Calculated properties

When Tl2HgSnSe4 (I-42m) is calculated with HSE06 with spin-orbit coupling where it matters, at 300 K, the valence-band DOS effective mass m_d* from HSE06 is 0.70 m_e.
We ran HSE06 with spin-orbit coupling where it matters, at 300 K on RuSbS (P21/c) and found that its valence-band DOS effective mass m_d* from HSE06 is 1.12 m_e.
When chalcopyrite BeGeAs2 is calculated with HSE06 with spin-orbit coupling where it matters, at 300 K, the valence-band DOS effective mass m_d* from HSE06 is 0.41 m_e.
When PtGeTe (P213) is calculated with HSE06 with spin-orbit coupling where it matters, at 300 K, the valence-band DOS effective mass m_d* from HSE06 is 0.96 m_e.
We ran HSE06 with spin-orbit coupling where it matters, at 300 K on GeAs4Se8 (F-43m) and found that its valence-band DOS effective mass m_d* from HSE06 is 1.57 m_e.
We ran HSE06 with spin-orbit coupling where it matters, at 300 K on ZnGaPS (R3m) and found that its valence-band DOS effective mass m_d* from HSE06 is 0.61 m_e.
We ran HSE06 with spin-orbit coupling where it matters, at 300 K on kurgantaite (SrCaB5O9Cl·H2O) and found that its valence-band DOS effective mass m_d* from HSE06 is 6.43 m_e.
When CuGeAsS (Pmn21) (carriers: holes) is calculated with HSE06 with spin-orbit coupling where it matters, at 300 K, the valence-band DOS effective mass m_d* from HSE06 is 0.66 m_e.
We ran HSE06 with spin-orbit coupling where it matters, at 300 K on Cu2HgSnTeSe3 (Cm) and found that its valence-band DOS effective mass m_d* from HSE06 is 0.48 m_e.
We ran HSE06 with spin-orbit coupling where it matters, at 300 K on hexagonal antiperovskite Ba3SbN and found that its valence-band DOS effective mass m_d* from HSE06 is 0.29 m_e.
When MgCdSn2As4 (I-4) is calculated with HSE06 with spin-orbit coupling where it matters, at 300 K, the valence-band DOS effective mass m_d* from HSE06 is 0.45 m_e.
We ran HSE06 with spin-orbit coupling where it matters, at 300 K on IrSb2 (P21/c) and found that its valence-band DOS effective mass m_d* from HSE06 is 0.87 m_e.
When SrMg2Ga2N4 (Cm) is calculated with HSE06 with spin-orbit coupling where it matters, at 300 K, the valence-band DOS effective mass m_d* from HSE06 is 3.57 m_e.
We ran HSE06 with spin-orbit coupling where it matters, at 300 K on CuGa3As2Te2 (P-4m2) and found that its valence-band DOS effective mass m_d* from HSE06 is 0.28 m_e.
When HoInS2 (R-3m) is calculated with HSE06 with spin-orbit coupling where it matters, at 300 K (remark: without spin-orbit coupling), the valence-band DOS effective mass m_d* from HSE06 is 0.35 m_e.
We ran HSE06 with spin-orbit coupling where it matters, at 300 K on TlNbOI4 (C2) (carriers: holes) and found that its valence-band DOS effective mass m_d* from HSE06 is 0.55 m_e.